First-principles data

optB88-vdW//r2SCAN+rVV10 predicts that the reaction HfCl4 → HfCl3* + Cl* (opening one of the surface's Si-O bonds) on α-cristobalite SiO2(101) with 4.9 Si-H per nm² (1.63 nm² cell) (remark: r2SCAN+rVV10 missed its lab check on barriers) has an energy barrier with respect to the adsorbed state of 1.53 eV and a transition-state energy relative to the separated reactants of 1.02 eV.

HSE06-D3(BJ)//r2SCAN+rVV10 gives the reaction Ru(tmm)(CO)3 → Ru(tmm)(CO)2* + CO (Ru(tmm)(CO)3 = tricarbonyl(trimethylenemethane)ruthenium) on β-Si3N4(0001) surface with OH and NH densities of 6.0 and 6.0 nm⁻², respectively (A = 1.50 nm² per cell) (remark: r2SCAN+rVV10 missed its lab check on barriers; the slab has a lower form) an energy barrier with respect to the adsorbed state of 1.77 eV and a transition-state energy relative to the separated reactants of 1.14 eV.

HSE06-D3(BJ)//r2SCAN+rVV10 predicts that the reaction O-ZnEt* + OH → O-Zn(OH)* + Et (ligand's substitution by a radical; following O-H* + ZnEt2 → O-ZnEt* + C2H6; the grafted Zn is bonded to one O and one OH of the surface) on hydroxylated ZnO (wurtzite) (0001), 5.6 bridging OH/nm^2 (A = 1.08 nm² per surface cell) (remark: not checked against measurements; no saddle was found; the polar slab has an unscreened field; the surface has already gained unpaired spins) has an activation energy with respect to the adsorbed reactant of 0.50 eV.

HSE06-D3(BJ)//r2SCAN+rVV10 with a ωB97M-V cluster correction predicts that the reaction SiH2Cl2(g) → SiH2Cl* + Cl* (dissociative adsorption) at the two atoms of one dimer (bare Si and bare Si) on otherwise H-terminated Si(001)-(2×1) (A = 2.36 nm² per surface cell) (remark: r2SCAN+rVV10 missed its lab check on barriers) has an activation energy with respect to the adsorbed reactant of 0.10 eV, a transition-state energy relative to the separated reactants of -0.43 eV, a backward reaction barrier of 2.07 eV and an Ea,overall (largest energy increase from any state to a later one) of 0.10 eV.

rev-vdW-DF2//r2SCAN+rVV10 predicts that the reaction SiH2Cl2(g) → SiHCl2* + H* (dissociative adsorption) at the two atoms of one dimer (bare Ge and bare Ge) on clean Ge(001)-2×1, strained by −1.5% in its plane (2.48 nm² cell) (remark: r2SCAN+rVV10 missed its lab check on barriers) has an activation energy with respect to the adsorbed reactant of 0.64 eV, a transition-state energy relative to the separated reactants of 0.26 eV, a backward reaction barrier of 1.56 eV and an Ea,overall (largest energy increase from any state to a later one) of 0.64 eV.

rev-vdW-DF2//r2SCAN+rVV10 gives the reaction H* + H* → H2(g) (recombinative desorption) at neighbouring atoms of two dimers in one row (Si-H and Si-H) on otherwise clean 2×1-reconstructed Si0.25Ge0.75(001) (A = 2.51 nm² per surface cell) (remark: r2SCAN+rVV10 missed its lab check on barriers; one random arrangement of the alloy) a ΔE‡ of 1.84 eV and an activation energy of the reverse reaction starting from the adsorbed products of 0.39 eV.

r2SCAN+rVV10 gives the reaction Mo(PhEt)2 → Mo(PhEt)* + PhEt (Mo(PhEt)2 = bis(ethylbenzene)molybdenum) on OH-terminated amorphous Al2O3 (7.2 OH nm⁻²) (A = 2.22 nm² per cell) (remark: this method missed its lab check on barriers; a lower path may exist; one patch of a glass that a learned potential made; other bonds change too; the saddle may be that of another motion; the slab has a lower form) an energy barrier with respect to the adsorbed state of 2.20 eV and a transition-state energy relative to the separated reactants of 1.06 eV.

RPBE//r2SCAN+rVV10 gives the reaction NH3(g) + CH3* → NH2* + CH4(g) (exchange with a surface group; the molecule's H atom bonds to the surface group's C atom, and the rest of the molecule stays on the surface) at a surface Ga atom on otherwise H-terminated GaN(0001) with one Si atom substituted at the nearest equivalent top-layer site not bonded to the reaction site (0.75 ML H coverage, H on an adjacent Ga, 1.05 nm² surface cell) (remark: not checked against measurements) an activation energy with respect to the adsorbed reactant of 1.46 eV, a transition-state energy relative to the separated reactants of 0.33 eV and an activation energy of the reverse reaction starting from the adsorbed products of 0.33 eV.

RPBE//r2SCAN+rVV10 gives the etch step *OH + *OH → *O + H2O(g) (H2O forming from OH and a neighbouring OH; once the site has reacted with 2 HCl) on NiO(100) at zero adsorbate coverage (surface area of 1.38 nm² per cell) (remark: not checked against measurements; no Hubbard U; the initial surface may have a lower form) a kinetic barrier of 0.76 eV and an Ea,rev (from the adsorbed products) of 0.08 eV.

r2SCAN+rVV10 gives the reaction aniline → C6H6N* + H* (by C-H scission) on clean (111) facet of Pt (A = 1.07 nm² per cell) (remark: this method missed its lab check on barriers; its electronic state is in doubt) an energy barrier with respect to the adsorbed state of 1.48 eV and a transition-state energy relative to the separated reactants of -1.19 eV.

r2SCAN+rVV10 predicts that the etch step HCl(g) → Cl (on 1 Hf) + H (on 1 O) (HCl splitting its H-Cl bond, starting over Hf and O) on bare amorphous HfO2 (1.19 nm² cell) (remark: not checked against measurements; no saddle was found; one patch of a glass that a learned potential made; the barrier from the intact adsorbed state is unknown) has an activation barrier from the start of the path of 0.00 eV.

HSE06-D3(BJ)//r2SCAN+rVV10 predicts that the reaction Mo(CO)5* + H2 → Mo(CO)4(H2)* + CO on AlN(0001), with NH2 on three in four of the top Al atoms and NH3 on the rest, carrying the product of Mo(CO)6 → Mo(CO)5* + CO (A = 1.00 nm² per cell) (remark: not checked against measurements; a lower path may exist; the ligand could probably leave far faster unaided; the polar slab has an unscreened field; the saddle may be that of another motion) has an energy barrier with respect to the adsorbed state of 1.33 eV and a transition-state energy relative to the separated reactants of 1.24 eV.

HSE06-D3(BJ)//r2SCAN+rVV10 with a ωB97M-V cluster correction predicts that the etch step (*Ge)2Si(OH)2 + H2O(g) → (*Ge)Si(OH)3 + *GeH (H2O breaking the Si-Ge back bond; once the site has reacted with 1 H2O) on (2×1) Si0.5Ge0.5(100) with one hydrogen atom chemisorbed on each atom of the surface dimers (site: Si, initial bonds: O 1.64 Å, O 1.65 Å, Ge 2.38 Å, Ge 2.39 Å, bond broken: 2.38 Å, cell area: 1.22 nm²) (remark: r2SCAN+rVV10 missed its lab check on barriers; one random arrangement of the alloy) has a reaction barrier measured from the adsorbed initial state of 1.15 eV, a transition-state energy relative to the separated reactants of 0.71 eV and a ΔE‡_rev of 1.49 eV.

r2SCAN+rVV10 predicts that the reaction O-H* + Ru(EtCp)2 → O-Ru(EtCp)* + EtCpH (Ru(EtCp)2 = bis(ethylcyclopentadienyl)ruthenium) on Cu2O(100) with 5.6 bridging OH per 100 Å² (model for the native oxide on copper) (A = 1.43 nm² per cell) (remark: this method missed its lab check on barriers) has an energy barrier with respect to the adsorbed state of 2.15 eV and a transition-state energy relative to the separated reactants of 1.04 eV.

rev-vdW-DF2//r2SCAN+rVV10 gives the reaction Ru(acac)2(CO)2 → Ru(acac)(CO)2* + acac* (with further changes of bonds; Ru(acac)2(CO)2 = bis(acetylacetonato)dicarbonylruthenium) on pristine C54-TiSi2(001) (A = 1.57 nm² per cell) (remark: r2SCAN+rVV10 missed its lab check on barriers; a higher saddle may lie on the way; a lower, reacted state exists; crowded by its periodic images; includes a rearrangement of the surface; its electronic state is in doubt; other bonds change too; the adsorbed molecule has a nearly broken bond; the slab has a lower form) an energy barrier with respect to the adsorbed state of 1.16 eV.

RPBE//r2SCAN+rVV10 predicts that the reaction H2 → H* + H* (with one H going to the surface's O) on Ru(0001), with a quarter layer of O in hcp hollows (2×2) (1.01 nm² cell) (remark: r2SCAN+rVV10 missed its lab check on barriers) has an energy barrier with respect to the adsorbed state of 1.18 eV and a transition-state energy relative to the separated reactants of 0.93 eV.

ωB97M-V//r2SCAN+rVV10 with a CCSD(T) cluster correction gives the reaction H2(g) + Cl* → H* + HCl(g) (exchange with a surface group; the two bonds swap partners) at a surface Si atom on Cl-covered Si(001)-2×1, with one C atom just under the site (2.36 nm² cell) (remark: not checked against measurements) an activation energy with respect to the adsorbed reactant of 2.11 eV, a transition-state energy relative to the separated reactants of 2.07 eV and an activation energy of the reverse reaction starting from the adsorbed products of 1.55 eV.

RPBE//r2SCAN+rVV10 predicts that the reaction Mo(CO)6 → Mo(CO)5* + CO* on clean (110) facet of Mo (A = 1.12 nm² per cell) (remark: r2SCAN+rVV10 missed its lab check on barriers; a higher saddle may lie on the way; the adsorbed molecule has a nearly broken bond) has an energy barrier with respect to the adsorbed state of 0.26 eV.

ωB97M-V//r2SCAN+rVV10 gives the reaction C3H9Si* + H2 → C3H10Si + H* at a full inhibitor layer of (dimethylamino)trimethylsilane (bound by SiMe3(NMe2) + H* → SiC3H9* + C2H7N; 3.9 per nm²) on amorphous Ta2O5 with 4.7 OH per nm² (1.27 nm² cell) (remark: r2SCAN+rVV10 missed its lab check on layers' densities and losses; one patch of a glass that a learned potential made; the slab has a lower form) an energy barrier with respect to the adsorbed state of 2.48 eV, a transition-state energy relative to the separated reactants of 2.39 eV, an E(adsorbed products) − E(separated reactants) of 0.88 eV, a reaction energy from the separated reactants to the separated products of 1.59 eV, an annealed-surface reaction energy, separated reactants to separated products of 1.45 eV and a gaseous product desorption energy of 0.71 eV.

r2SCAN+rVV10 gives the reaction RuCpEt(CO)2 → Ru(C5H5)Et(CO)* + CO* (RuCpEt(CO)2 = dicarbonyl(cyclopentadienyl)(ethyl)ruthenium) on bare Cu(111) (0.88 nm² cell) (remark: this method missed its lab check on barriers) an energy barrier with respect to the adsorbed state of 0.14 eV and a transition-state energy relative to the separated reactants of -0.71 eV.

HSE06-D3(BJ)//r2SCAN+rVV10 predicts that the ligand transfer O* + Hhfac → O-H* + hfac*, which hands hfac to a top Ti atom (originally bonded to 5 O) on bare TiO2 anatase (101) (surface area of 1.55 nm² per cell) (remark: not checked against measurements) has a reaction barrier with respect to the adsorbed reactant of 0.06 eV, a transition-state energy relative to the separated reactants of -0.91 eV, a backward reaction barrier of 0.16 eV and an Ea,overall (largest rise from any state to a later one) of 0.06 eV.

rev-vdW-DF2//r2SCAN+rVV10 predicts that the reaction O-MoO2Cl* + H2O → O-MoO2(OH)* + HCl (co-reactant's ligand exchange; following O-H* + MoO2Cl2 → O-MoO2Cl* + HCl; the grafted Mo is bonded to one O and one OH of the surface) on amorphous InGaZnO4 with a surface OH concentration of 6.9 per nm² (A = 1.16 nm² per surface cell) (remark: r2SCAN+rVV10 missed its lab check on barriers; a higher saddle may lie on the way; no saddle was found; one patch of a glass that a learned potential made; the barrier may be largely the molecule's release from another site) has an activation energy with respect to the adsorbed reactant of 1.29 eV.

optB88-vdW//r2SCAN+rVV10 gives the reaction Ru(EtCp)2 → Ru(EtCp)* + EtCp* (Ru(EtCp)2 = bis(ethylcyclopentadienyl)ruthenium) on bare W(110) (1.13 nm² cell) (remark: r2SCAN+rVV10 missed its lab check on barriers; a higher saddle may lie on the way; crowded by its periodic images; the adsorbed molecule has a nearly broken bond) an energy barrier with respect to the adsorbed state of 0.78 eV.

optB88-vdW//r2SCAN+rVV10 gives the reaction PhSH → SPh* + H* (by S-H scission, with the H going to the surface's N; PhSH = benzenethiol) on bare TiN(100) (1.16 nm² cell) (remark: r2SCAN+rVV10 missed its lab check on barriers) an energy barrier with respect to the adsorbed state of 0.21 eV and a transition-state energy relative to the separated reactants of -0.97 eV.